## ordered In1.5Ga0.5Sn (Cmmm, orthorhombic)
DFT (r2SCAN) results
remark: metallic, and in good metals electrons carry most of the heat
bulk over shear modulus: 4.84
longitudinal sound speed: 2.86 km/s
transverse sound speed: 1.15 km/s
mean sound speed: 1.30 km/s
Debye temperature: 130 K
minimum lattice thermal conductivity: 0.32 W/(m K)

## CoMnCr4S8 (F-43m, cubic)
DFT (r2SCAN) results
bulk over shear modulus: 2.19
longitudinal sound speed: 6.17 km/s
transverse sound speed: 3.29 km/s
mean sound speed: 3.67 km/s
Debye temperature: 418 K
minimum lattice thermal conductivity: 1.0 W/(m K)

## Ca2BiMnO6 (P2_1/m, monoclinic)
r2SCAN+U results
bulk over shear modulus: 2.07
longitudinal sound speed: 6.13 km/s
transverse sound speed: 3.32 km/s
mean sound speed: 3.71 km/s
Debye temperature: 475 K
minimum lattice thermal conductivity: 1.3 W/(m K)

## NdY3S6 (P21/m)
DFT (r2SCAN) results
bulk over shear modulus: 2.13
longitudinal sound speed: 5.41 km/s
transverse sound speed: 2.91 km/s
mean sound speed: 3.25 km/s
Debye temperature: 336 K
minimum lattice thermal conductivity: 0.76 W/(m K)

## Y2ZnS4 (Pnma, orthorhombic)
DFT (r2SCAN) results
bulk over shear modulus: 2.39
longitudinal sound speed: 5.47 km/s
transverse sound speed: 2.83 km/s
mean sound speed: 3.17 km/s
Debye temperature: 327 K
minimum lattice thermal conductivity: 0.74 W/(m K)

## Fe2NiAl3 (Pmmm, orthorhombic)
DFT (r2SCAN) results
remark: metallic, and in good metals electrons carry most of the heat
bulk over shear modulus: 1.72
longitudinal sound speed: 6.50 km/s
transverse sound speed: 3.72 km/s
mean sound speed: 4.13 km/s
Debye temperature: 531 K
minimum lattice thermal conductivity: 1.4 W/(m K)

## ordered In0.75Al0.25P (P-43m, cubic)
DFT (r2SCAN) results
bulk over shear modulus: 1.95
longitudinal sound speed: 5.41 km/s
transverse sound speed: 2.99 km/s
mean sound speed: 3.33 km/s
Debye temperature: 342 K
minimum lattice thermal conductivity: 0.75 W/(m K)

## α-K2Te2
r2SCAN+rVV10 results
bulk over shear modulus: 1.99
longitudinal sound speed: 2.81 km/s
transverse sound speed: 1.54 km/s
mean sound speed: 1.72 km/s
Debye temperature: 148 K
minimum lattice thermal conductivity: 0.27 W/(m K)

## Sc2Pd9Sb (P4/mmm)
DFT (r2SCAN) results
remark: metallic, and in good metals electrons carry most of the heat
bulk over shear modulus: 2.41
longitudinal sound speed: 4.97 km/s
transverse sound speed: 2.57 km/s
mean sound speed: 2.88 km/s
Debye temperature: 341 K
minimum lattice thermal conductivity: 0.89 W/(m K)

## alpha-Zn2V2O7
DFT (r2SCAN) results
bulk over shear modulus: 1.94
longitudinal sound speed: 5.13 km/s
transverse sound speed: 2.84 km/s
mean sound speed: 3.16 km/s
Debye temperature: 399 K
minimum lattice thermal conductivity: 1.1 W/(m K)

## Pd8GaAs2 (Immm, orthorhombic)
DFT (r2SCAN) results
remark: metallic, and in good metals electrons carry most of the heat
bulk over shear modulus: 3.72
longitudinal sound speed: 4.47 km/s
transverse sound speed: 1.99 km/s
mean sound speed: 2.24 km/s
Debye temperature: 269 K
minimum lattice thermal conductivity: 0.76 W/(m K)

## HfCoBN (P4/nmm, tetragonal)
DFT (r2SCAN) results
remark: metallic, and in good metals electrons carry most of the heat
bulk over shear modulus: 1.85
longitudinal sound speed: 6.57 km/s
transverse sound speed: 3.68 km/s
mean sound speed: 4.10 km/s
Debye temperature: 568 K
minimum lattice thermal conductivity: 1.7 W/(m K)

## TiTa4W (C2/m, monoclinic)
DFT (r2SCAN) results
remark: metallic, and in good metals electrons carry most of the heat
bulk over shear modulus: 2.71
longitudinal sound speed: 4.42 km/s
transverse sound speed: 2.20 km/s
mean sound speed: 2.47 km/s
Debye temperature: 283 K
minimum lattice thermal conductivity: 0.73 W/(m K)

## K2Mn2O3 (P21/c)
r2SCAN+U results
bulk over shear modulus: 2.74
longitudinal sound speed: 5.35 km/s
transverse sound speed: 2.65 km/s
mean sound speed: 2.98 km/s
Debye temperature: 352 K
minimum lattice thermal conductivity: 0.94 W/(m K)

## SrRhIrAs2 (I-4m2, tetragonal)
DFT (r2SCAN) results
remark: metallic, and in good metals electrons carry most of the heat
bulk over shear modulus: 2.70
longitudinal sound speed: 3.98 km/s
transverse sound speed: 1.98 km/s
mean sound speed: 2.22 km/s
Debye temperature: 243 K
minimum lattice thermal conductivity: 0.60 W/(m K)

## CuNiMn4Se8 (F-43m)
DFT (r2SCAN) results
remark: metallic, and in good metals electrons carry most of the heat
bulk over shear modulus: 2.85
longitudinal sound speed: 4.22 km/s
transverse sound speed: 2.06 km/s
mean sound speed: 2.32 km/s
Debye temperature: 253 K
minimum lattice thermal conductivity: 0.63 W/(m K)

## Sr3Pt2Ge4 (C2/m, monoclinic)
DFT (r2SCAN) results
remark: metallic, and in good metals electrons carry most of the heat
bulk over shear modulus: 1.94
longitudinal sound speed: 3.98 km/s
transverse sound speed: 2.20 km/s
mean sound speed: 2.45 km/s
Debye temperature: 251 K
minimum lattice thermal conductivity: 0.55 W/(m K)

## C6H14N4O2 (C2/c, monoclinic)
r2SCAN+rVV10 results
bulk over shear modulus: 1.83
longitudinal sound speed: 5.33 km/s
transverse sound speed: 3.00 km/s
mean sound speed: 3.34 km/s
Debye temperature: 505 K
minimum lattice thermal conductivity: 1.6 W/(m K)

## Hf3Zr2Al (Cmmm, orthorhombic)
DFT (r2SCAN) results
remark: metallic, and in good metals electrons carry most of the heat
bulk over shear modulus: 2.17
longitudinal sound speed: 4.17 km/s
transverse sound speed: 2.23 km/s
mean sound speed: 2.49 km/s
Debye temperature: 267 K
minimum lattice thermal conductivity: 0.62 W/(m K)

## La4NiPt2 (C2/m, monoclinic)
DFT (r2SCAN) results
remark: metallic, and in good metals electrons carry most of the heat
bulk over shear modulus: 3.19
longitudinal sound speed: 2.89 km/s
transverse sound speed: 1.36 km/s
mean sound speed: 1.53 km/s
Debye temperature: 149 K
minimum lattice thermal conductivity: 0.33 W/(m K)

## Ba5Bi2OS (P4/mmm)
r2SCAN+rVV10 results
bulk over shear modulus: 1.68
longitudinal sound speed: 3.41 km/s
transverse sound speed: 1.96 km/s
mean sound speed: 2.18 km/s
Debye temperature: 195 K
minimum lattice thermal conductivity: 0.37 W/(m K)

## La4Pd5Cu2 (P2/m, monoclinic)
DFT (r2SCAN) results
remark: metallic, and in good metals electrons carry most of the heat
bulk over shear modulus: 3.41
longitudinal sound speed: 3.73 km/s
transverse sound speed: 1.71 km/s
mean sound speed: 1.93 km/s
Debye temperature: 204 K
minimum lattice thermal conductivity: 0.50 W/(m K)

## NdMgNi4 (F-43m)
DFT (r2SCAN) results
remark: metallic, and in good metals electrons carry most of the heat
bulk over shear modulus: 2.29
longitudinal sound speed: 5.08 km/s
transverse sound speed: 2.67 km/s
mean sound speed: 2.98 km/s
Debye temperature: 364 K
minimum lattice thermal conductivity: 0.98 W/(m K)

## TaRuP (Pnma, orthorhombic)
DFT (r2SCAN) results
remark: metallic, and in good metals electrons carry most of the heat
bulk over shear modulus: 2.25
longitudinal sound speed: 6.04 km/s
transverse sound speed: 3.19 km/s
mean sound speed: 3.57 km/s
Debye temperature: 441 K
minimum lattice thermal conductivity: 1.2 W/(m K)

## LaIr2Ga3 (Cmcm, orthorhombic)
DFT (r2SCAN) results
remark: metallic, and in good metals electrons carry most of the heat
bulk over shear modulus: 2.78
longitudinal sound speed: 4.25 km/s
transverse sound speed: 2.10 km/s
mean sound speed: 2.35 km/s
Debye temperature: 266 K
minimum lattice thermal conductivity: 0.68 W/(m K)

## Co3Ni8 (C2/m, monoclinic)
DFT (r2SCAN) results
remark: metallic, and in good metals electrons carry most of the heat
bulk over shear modulus: 2.17
longitudinal sound speed: 6.22 km/s
transverse sound speed: 3.32 km/s
mean sound speed: 3.71 km/s
Debye temperature: 504 K
minimum lattice thermal conductivity: 1.5 W/(m K)

## Zn2TeF8 (C2/m, monoclinic)
DFT (r2SCAN) results
bulk over shear modulus: 3.11
longitudinal sound speed: 4.63 km/s
transverse sound speed: 2.20 km/s
mean sound speed: 2.47 km/s
Debye temperature: 312 K
minimum lattice thermal conductivity: 0.90 W/(m K)

## alpha-Sn2P2O7 (P2_1/c, monoclinic)
DFT (r2SCAN) results
bulk over shear modulus: 1.07
longitudinal sound speed: 3.80 km/s
transverse sound speed: 2.45 km/s
mean sound speed: 2.69 km/s
Debye temperature: 322 K
minimum lattice thermal conductivity: 0.78 W/(m K)

## BaGa4Sb2O12 (I4/m)
DFT (r2SCAN) results
bulk over shear modulus: 4.12
longitudinal sound speed: 5.70 km/s
transverse sound speed: 2.44 km/s
mean sound speed: 2.76 km/s
Debye temperature: 358 K
minimum lattice thermal conductivity: 1.1 W/(m K)

## Sr2MgAu3Al4 (P-4m2, tetragonal)
DFT (r2SCAN) results
remark: metallic, and in good metals electrons carry most of the heat
bulk over shear modulus: 2.32
longitudinal sound speed: 4.07 km/s
transverse sound speed: 2.13 km/s
mean sound speed: 2.38 km/s
Debye temperature: 254 K
minimum lattice thermal conductivity: 0.59 W/(m K)

## LiAc4CuO8 (Cmmm, orthorhombic)
DFT (r2SCAN) results
bulk over shear modulus: 2.29
longitudinal sound speed: 4.67 km/s
transverse sound speed: 2.45 km/s
mean sound speed: 2.74 km/s
Debye temperature: 325 K
minimum lattice thermal conductivity: 0.84 W/(m K)

## NiRhSi (P4/nmm, tetragonal)
DFT (r2SCAN) results
remark: metallic, and in good metals electrons carry most of the heat
bulk over shear modulus: 3.00
longitudinal sound speed: 6.27 km/s
transverse sound speed: 3.01 km/s
mean sound speed: 3.39 km/s
Debye temperature: 440 K
minimum lattice thermal conductivity: 1.3 W/(m K)